With PET-MAD-S 1.6 (machine-learned potential), we obtain for Pt₂ScZn₃ [P6/mmm, no. 191] a K0 of 133 GPa.
With MS-PBEl, we obtain for Al₄NbRh₂Ru₄Ti [C2/m, no. 12] an enthalpy of formation of -0.86 eV/atom.
With rVV10, we obtain for Bi₂MgTe₄ [R-3m, no. 166] a frequency of the lowest Γ-point optical mode (negative values denote imaginary frequencies) of 28.61 cm⁻¹.
Calculations on Bi₂O₇Sr₂ [Imma, no. 74] (-2.4% uniaxial strain along [001], other dimensions held) with M06-SX yield a theoretical min. direct gap of 2.511 eV.